crystal	symmetry	system	theory	remark	E_surf [J/m2]
Al2SrAs2	P6_3/mmc	(11-20) facet, film thickness 6.0 Å	DFT (LDA)	doubtful: it includes the strain energy of another functional's geometry	0.9
ThCs2Cl6	Fm-3m	(111) facet, film thickness 12.3 Å	MACE-MPA-0 (machine-learned potential)	-	0.0
BiSn2Sr2	Cmmm	(110) facet, film thickness 8.7 Å	DFT-HSE06	doubtful: it includes the strain energy of another functional's geometry	0.6
CdZn2S3	Cmc2_1	(110) facet, film thickness 17.5 Å	DFT-PBEsol	-	0.5